Calculated properties

Rh₂NbAl in Fm3̄m
functional: DFT (r2SCAN)
enthalpy of formation: -0.70 eV atom⁻¹

Nd₂ThPt₂ in Pnnm
functional: DFT (r2SCAN)
enthalpy of formation: -0.99 eV atom⁻¹

Lu₂OsAl₃ (0001) surface in P6₃/mmc
functional: DFT (r2SCAN)
E_surf: 1.59 J/m²

BaHf₂N₃ in P3̄m1
functional: DFT (r2SCAN)
enthalpy of formation: -1.65 eV atom⁻¹

Al₃SbTe₂ in P3m1
functional: r2SCAN+rVV10
magnetic moment: 0.00 μB/atom

Ti(IO₃)₄ (001) surface in P1̄
functional: band alignment (HSE06, as a correction to r2SCAN+rVV10)
lowest barrier to carrier injection from silicon with the HSE06 hybrid functional: -0.52 eV
VBO relative to Si (HSE06, lowest-energy facet, positive for a VBM below that of Si): 3.13 eV
ΔEc relative to Si (HSE06, lowest-energy surface): -0.52 eV

Rb₃Lu₂Sc₇Te₁₂ in C2/m
functional: r2SCAN+rVV10
ρ: 5.66 g/cc
decomposition energy ΔEd (compound minus competing phases): 18 meV per atom
cohesive energy: 4.40 eV atom⁻¹
DOS(EF): 0.34 per eV per atom

Na₄Cu₆Mg₂As₄SeS₁₂ (211) surface in I4̄2m
functional: DFT (r2SCAN)
remark: may be polar
E_surf: 0.39 J/m²

LiAuSc₆I₁₂ (112̄0) surface in R3̄
functional: r2SCAN+rVV10
IP: 4.60 eV

Be₃Al₂F₁₂ in R3̄c
functional: DFT (r2SCAN)
magnetic moment: 0.00 μB/atom

InVO₄ in Pnma
functional: r2SCAN+rVV10
shear modulus: 39 GPa
Young's modulus: 102 GPa

BaYGe in I4/mmm
functional: DFT (r2SCAN)
shear modulus: 24 GPa
Young's modulus: 58 GPa

Cs₆Ag₃Ta₂AsTe₄S₈ in Fddd
functional: r2SCAN+rVV10
enthalpy of formation: -1.01 eV atom⁻¹

Ag₁₁V₁₂O₃₆ in Cm
functional: DFT (r2SCAN)
shear modulus: 16 GPa
Young's modulus: 44 GPa

Sr₃Cr₂Ge₃O₁₂ garnet
functional: r2SCAN+rVV10
bulk modulus B: 146 GPa

ScHfMo₃C₅ in Pmn2₁, single copper impurity atom
functional: DFT (r2SCAN)
E_sol(Cu): 2.98 eV
enthalpy of solution of Cu at saturation: 2.98 eV
change in supercell volume due to one Cu atom: 9.6 Å³
heat of solution at saturation minus that from the element: 0.00 eV

NH₄C₂HO₄N₆ in P2₁/c
functional: r2SCAN+rVV10
ρ: 1.96 g/cc
decomposition energy ΔEd (compound minus competing phases): 509 meV per atom
cohesive energy: 4.16 eV atom⁻¹

Pb₂₁BiV₆O₂₈(PO₄)₇ in R3
functional: r2SCAN+rVV10
enthalpy of formation: -2.02 eV atom⁻¹

In2Mo4N3 in P-6m2
functional: DFT (r2SCAN)
enthalpy of formation: -0.21 eV atom⁻¹

MoFeGe in F4̄3m
functional: DFT (r2SCAN)
ρ: 8.58 g/cc
decomposition energy ΔEd (compound minus competing phases): 70 meV per atom
cohesive energy: 4.77 eV atom⁻¹

Cs3CuWSeS4 in P21/m
functional: r2SCAN+rVV10
weighted surface energy γ̄ (Wulff shape): 0.22 J/m²
fraction of the Wulff shape covered by the predominant {hkl} family: 37 %
flatness of the crystal's equilibrium form: 1.14
elongation ratio of the Wulff shape: 1.11
formation energy of a 5 nm nanoparticle: -0.997 eV atom⁻¹

FeIn2CrO6 in R3
functional: hybrid DFT (HSE06)
theoretical min. direct gap: 3.29 eV
ρ: 6.49 g/cc
decomposition energy ΔEd (compound minus competing phases): 52 meV per atom

LiBa₃₂Y₁₆O₄₈F₁₅ in Cm
functional: DFT (r2SCAN)
volume: 18.8 Å³ per atom

ThPt12 in R-3m
functional: DFT (r2SCAN)
volume: 17.4 Å³ per atom

Ta₄V₂Re₄O₂₉ in R32
functional: r2SCAN+rVV10
ρ: 6.59 g/cc
decomposition energy ΔEd (compound minus competing phases): 47 meV per atom
cohesive energy: 6.34 eV atom⁻¹

Hf12N13 in I4/m, (100) surface
functional: DFT (r2SCAN)
E_surf: 1.90 J/m²

Al4IrF15 in R-3c
functional: DFT (r2SCAN)
bulk modulus B: 51 GPa

ScSbO₃ (0001) surface in R3̄
functional: DFT (r2SCAN)
IP: 5.59 eV

NaSb₂Te₂ in R3̄m
functional: r2SCAN+rVV10
ρ: 5.64 g/cc
decomposition energy ΔEd (compound minus competing phases): 44 meV per atom
cohesive energy: 2.73 eV atom⁻¹

Ba₂MgH₆ in P3̄m1
functional: r2SCAN+rVV10
enthalpy of formation: -0.58 eV atom⁻¹

MnVO₄ in C2/c
functional: r2SCAN+U
shear modulus: 50 GPa
Young's modulus: 122 GPa

YHfN₂ in I4₁/amd
functional: DFT (r2SCAN)
bulk modulus B: 223 GPa